{"formula": "Al monomer at a close-packed step on V(110)", "xc": "transition-state theory on r²SCAN+rVV10 with PBEsol's prefactor", "remark": "this method missed its lab check on barriers", "edge-diffusion jump rate per path along the base of the step at 25 °C [s⁻¹]": 1.8e+08, "edge-diffusion jump rate per path along the base of the step at 100 °C [s⁻¹]": 1.3e+09, "edge-diffusion jump rate per path along the base of the step at 250 °C [s⁻¹]": 1.3e+10, "edge-diffusion jump rate per path along the base of the step at 400 °C [s⁻¹]": 4.7e+10}
{"formula": "a single Sb adatom at a close-packed step of Rh(100)", "xc": "transition-state theory on RPBE with PBEsol's prefactor", "remark": "the same calculation in r2SCAN+rVV10 missed its lab check on barriers", "edge-diffusion jump rate per path along the base of the step at 25 °C [s⁻¹]": 1300, "edge-diffusion jump rate per path along the base of the step at 100 °C [s⁻¹]": 100000, "edge-diffusion jump rate per path along the base of the step at 250 °C [s⁻¹]": 1.4e+07, "edge-diffusion jump rate per path along the base of the step at 400 °C [s⁻¹]": 2.2e+08}